First-principles data

[harmonic transition-state theory on RPBE//rev-vdW-DF2] reaction Ir(C2H4)2(acac)* → Ir(C2H4)2* + acac* on Ir(111) precovered with 5.0 C2H5 per nm², 1.61 nm² cell, acac: acetylacetonate (remark: the barrier may be too high, as the path starts above the reactants' lowest state; DFT didn't follow the whole path; may be too fast, as any rise to the separated fragments isn't counted; the reactant is unbound in this method, so this means little): log10 of the forward rate constant in s⁻¹ (200 °C) = -44.0, log10 of the forward rate constant in s⁻¹ (300 °C) = -34.4, log10 of the forward rate constant in s⁻¹ (400 °C) = -27.6
[harmonic transition-state theory on RPBE//rev-vdW-DF2] the reaction N2O* → NO* + N* on Rh(111) precovered with 9.9 CO per nm², 1.01 nm² cell (remark: the barrier may be too high, as the path starts above the reactants' lowest state; the barrier may be too low, as DFT didn't follow the whole path; an earlier saddle may be higher; the reactant is unbound in this method, so this means little): log10 of the forward rate constant in s⁻¹ (200 °C) = 3.7, log10 of the forward rate constant in s⁻¹ (300 °C) = 5.2, log10 of the forward rate constant in s⁻¹ (400 °C) = 6.2
[harmonic transition-state theory on RPBE//rev-vdW-DF2] reaction Ru(CH2CHCHCH2)(PhEt)* → Ru(PhEt)* + CH2CHCHCH2* on Ru(0001) precovered with 7.5 CO per nm², 1.59 nm² cell, PhEt: ethylbenzene (remark: an adsorbate's ring lies on the surface, and has nearly left its metal; an adsorbed state may be short-lived; a lower path may have been missed; only an estimate, as no saddle converged; may be too fast, as any rise to the separated fragments isn't counted; the reactant is unbound in this method, so this means little): log10 of the forward rate constant in s⁻¹ (200 °C) = 13.0, log10 of the forward rate constant in s⁻¹ (300 °C) = 13.1, log10 of the forward rate constant in s⁻¹ (400 °C) = 13.1